Calculated properties

Compound	Space group	Case	observed	Functional	Result
β-GaN	-	pressure: 6 GPa	GaN (zincblende, F-43m) at ambient pressure: band gap 3.24 eV (300 K, direct)	DSH	theoretical E_g^dir 3.614 eV
BaTe2Y	No. 123	-	-	WC	density of states within about 0.2 eV of the Fermi energy 0.460 states/eV per atom; average band velocity magnitude at E_F 5.959 10⁵ m/s